First-principles data

Compound	Space group	Method	Result
Li2 Np1 O6 Sc1	R3	r2SCAN meta-GGA	atomic volume 11.3 Å3/atom
B36 C1 Mg3 Si9	R3m	r2SCAN meta-GGA	average Bader volume per Mg atom 6.0 Å^3; average Bader volume per Si atom 13.1 Å^3; average Bader volume per B atom 9.2 Å^3; average Bader volume per C atom 14.4 Å^3
As4 Ba2 Sr1	Fdd2	r2SCAN+rVV10	average Bader volume per Ba atom 28.3 Å^3; average Bader volume per Sr atom 21.2 Å^3; average Bader volume per As atom 35.5 Å^3
Co1 Fe4 Ta1	F-43m	r2SCAN meta-GGA	number of 5d electrons per tantalum atom in filled states 4.1; occupied Ta 5d band centre relative to EF -2.82 eV; number of 3d electrons per iron atom in filled states 6.8; occupied Fe 3d band centre relative to EF -2.60 eV; number of 3d electrons per cobalt atom in filled states 7.7; occupied Co 3d band centre relative to EF -2.60 eV